DFT results

| formula | space group | system | functional | E_form [eV per atom] |
|---|---|---|---|---|
| intermetallic Mn₄Fe₃Al | Immm, orthorhombic | - | r²SCAN | -0.06 |
| Sr2CuN2 | I4/mmm | - | r²SCAN | -0.57 |
| MnPt2Se6 | C2/m | - | r²SCAN | -0.43 |
| CdGaSbS | R3m | - | r²SCAN | -0.51 |
| NdMgBi2 | P4/nmm | no spin | r2SCAN+rVV10 | -0.67 |
| TiMoN₂ (titanium molybdenum nitride) | P6₃/mmc, hexagonal | - | HSE | -0.89 |
| RbTlGeS3 | C2/m | - | r2SCAN+rVV10 | -0.82 |
| Ba₄PdO₆ (barium palladium oxide) | R3̄c, rhombohedral | - | HSEsol | -2.21 |